DFT results

Zr3Ga3Al, slab model of the (100) surface, thickness ≈ 10 Å, indices referred to the ordered cell, Ge substituted for the outermost Al | DFT (PBEsol) | electron work function 3.72 eV
Pd7SnGe2 (space group I4/mmm), (100) surface, 8.0 Å film | mBEEF | electron work function 4.62 eV
Mo2CoNi (space group I4/mmm), (100) surface, 3.7 Å film | DFT (LDA) | electron work function 4.67 eV
Pt4Ni5 (space group I4/mmm), (100)-oriented surface, 11.7 Å thick | DFT (r2SCAN) | electron work function 4.73 eV